DFT results

amorphous SiO2 with 4.1 OH per nm², full inhibitor layer of trimethoxy(phenyl)silane (bound by SiPh(OMe)3 + H* → SiC8H11O2* + CH4O), 1.45 nm² cell, 2.1 molecules per nm² | r2SCAN+rVV10 (remark: one patch of a glass that a learned potential made; the slab has a lower form; this layer may not form) | highest occupied level of the slab relative to vacuum -6.25 eV | lowest unoccupied level of the slab relative to vacuum -1.37 eV
pristine Pt(111), reaction MoCl5 → MoCl4* + Cl* at a full inhibitor layer of (dimethylamino)trimethylsilane (bound by SiMe3(NMe2) → SiC5H14N* + ½ H2; 1.8 per nm²), less one molecule per cell,, in-plane cell area 1.67 nm², pressure of the gas 10 Pa | transition-state theory on r2SCAN+rVV10 (remark: not checked against measurements; an unconfirmed saddle; the product can fall back, so it assumes a further step that takes 1 s; with estimated vibrations) | log10 of the net rate per site in s⁻¹ at 250 °C, for this reaction in the absence of competing ones 1.2 | log10 of the net rate per site in s⁻¹ at 400 °C, for this reaction in the absence of competing ones 1.1 | log10 of the net rate per site in s⁻¹ at 550 °C, for this reaction in the absence of competing ones 1.0
H2O2 + SiH(GeH3)3 → H2O + Si(OH)(GeH3)3 (in water), un-ionized molecules at 1 M in pure water, without explicit solvation | ωB97M-V/SMD//B3LYP-D4 (remark: checked against only a few measurements) | ΔG of reaction (25 °C) -396.9 kJ mol⁻¹ | electronic reaction energy -412.3 kJ mol⁻¹
amorphous Si3N4 surface with 4.3 NH2 nm⁻² and 4.3 NH nm⁻², dicarbonyl(cyclopentadienyl)(ethyl)ruthenium adsorbed, 1.16 nm² of surface per supercell | r2SCAN+rVV10 (remark: one patch of a glass that a learned potential made; the slab has a lower form) | adsorption-induced change in cell dipole moment, positive with the positive end outward -0.35 e Å | zero-point energy correction to the adsorption energy 0.02 eV | adsorption entropy ΔS_ads at 250 °C and 1 bar, harmonic approximation -187 J/(mol K)
the reaction N2* → 2 N* on Al/Co-terminated CoAl(110) | harmonic transition-state theory on optB88-vdW//rev-vdW-DF2 (remark: the same calculation in rev-vdW-DF2 missed its lab check on barriers) | log10 of the forward rate constant in s⁻¹ at 200 °C -9.7 | log10 of the forward rate constant in s⁻¹ at 300 °C -5.9 | log10 of the forward rate constant in s⁻¹ at 400 °C -3.2 | log10 of the reverse rate constant in s⁻¹ at 300 °C, per site at unit coverages -10.3 | log10 of the reactive sticking coefficient at 300 °C -14.0
tBuOH adsorbed on amorphous HfO2 with 6.7 OH per nm², coverage 0.84 per nm², intact | r2SCAN+rVV10 (remark: one small patch, and a learned potential made the glass) | surface deformation energy 0.20 eV | E_def(adsorbate) 0.03 eV | adsorbate-surface interaction energy E_int at the adsorbed geometry -1.45 eV | dispersion component of the adsorption energy from the nonlocal correlation functional -0.46 eV
pristine W(110), reaction Mo(NtBu)2(NMe2)2 → Mo(NtBu)2(NMe2)* + NMe2* (Mo(NtBu)2(NMe2)2 = bis(tert-butylimido)bis(dimethylamido)molybdenum) at a full inhibitor layer of (dimethylamino)trimethylsilane (bound by SiMe3(NMe2) → SiC5H14N* + ½ H2; 2.0 per nm²), less one molecule per cell,, in-plane cell area 1.48 nm², pressure of the gas 10 Pa | transition-state theory on rev-vdW-DF2//r2SCAN+rVV10 (remark: not checked against measurements; an unconfirmed saddle; the inhibitors move aside, over an unknown barrier; with estimated vibrations) | Arrhenius Ea of the reaction from the adsorbed state at 250 °C 0.36 eV | log10 of the forward rate constant from the adsorbed state (s⁻¹) at 250 °C 9.6 | log10 of the reverse rate constant in s⁻¹ at 250 °C 8.6 | log10(r_fwd / s⁻¹) per site at 250 °C, reverse reaction neglected 4.1
free-standing (111) slab of polar orthorhombic (Pca21) Hf0.5Zr0.5O2 with 8 cation layers, polar c axis, alternating Hf/Zr planes, 1 × (F⁻ added to the positive face, O → F on the negative face) per 45 Å² surface cell | r2SCAN+rVV10 (remark: not checked against measurements) | average net cation charge from Bader analysis in cation layer 1, counted from the face with positive bound charge 2.66 e | average net cation charge from Bader analysis in cation layer 2, counted from the face with positive bound charge 2.67 e | average net cation charge from Bader analysis in cation layer 3, counted from the face with positive bound charge 2.67 e | average net cation charge from Bader analysis in cation layer 4, counted from the face with positive bound charge 2.67 e | average net cation charge from Bader analysis in cation layer 5, counted from the face with positive bound charge 2.67 e | average net cation charge from Bader analysis in cation layer 6, counted from the face with positive bound charge 2.67 e
gas-phase dissociative electron attachment e⁻ + MoCp2H2 → MoCpH2⁻ + Cp | B2GP-PLYP-D3(BJ)//ωB97X-D3(BJ) (remark: not checked against measurements; the double hybrid and the other functionals disagree) | thermodynamic threshold energy at 0 K 4.43 eV
TiO2:Sc (rutile, 2 Sc_Ti + 1 V_O in 8 f.u.), (101) layer lattice-matched by strain to RuO2, lowest in energy of the arrangements tried, space group P1, parent rutile cell axes, single domain under constant strain at 0 K | LDA (remark: the same calculation in r2SCAN+rVV10 missed its lab check; undoped rutile TiO2 comes out much too soft) | minimum principal static relative permittivity 24.7 | middle principal value of the diagonalised static permittivity tensor 38.1 | maximum principal static relative permittivity 48.5
CH2N* → CH2* + N* step on the Si-terminated IrSi(011) slab (axes b < a < c) | r2SCAN+rVV10//rev-vdW-DF2 (remark: the same calculation in rev-vdW-DF2 missed its lab check) | forward activation barrier from the adsorbed reactant 1.91 eV
rock salt YBi, cell and coordinates from the r²SCAN meta-GGA | LAK (remark: without dispersion, so weakly bound layers or chains may lie too far apart) | ballistic-limit conductance per cross-sectional area, current crossing the (001) plane 0.108 ×10¹⁵ S/m² | ballistic-limit conductance per cross-sectional area, current crossing the (110) plane 0.110 ×10¹⁵ S/m² | ballistic-limit conductance per cross-sectional area, current crossing the (111) plane 0.113 ×10¹⁵ S/m²